DFT results

r²SCAN gives tetragonal TbCo2Si2 (space group I4/mmm) a distance between the nearest cobalt and silicon atoms of 2.25 angstrom and a distance between the nearest terbium and silicon atoms of 3.01 angstrom.
r²SCAN predicts that orthorhombic La<sub>2</sub>Ga<sub>3</sub>Ge (space group Pmm2, #25) has a distance between nearest gallium atoms of 2.43 angstrom, a distance between the nearest gallium and germanium atoms of 2.47 angstrom, a distance between the nearest lanthanum and gallium atoms of 3.31 angstrom and a distance between the nearest lanthanum and germanium atoms of 3.31 angstrom.
r²SCAN gives tetragonal LaMn<sub>2</sub>C<sub>2</sub> (space group I4/mmm, #139) a distance between the nearest manganese and carbon atoms of 1.99 angstrom and a distance between the nearest lanthanum and carbon atoms of 2.98 angstrom.
r²SCAN gives Ag2Si2O5 (space group Pbcn) a distance between the nearest silicon and oxygen atoms of 1.60 angstrom and a distance between the nearest silver and oxygen atoms of 2.28 angstrom.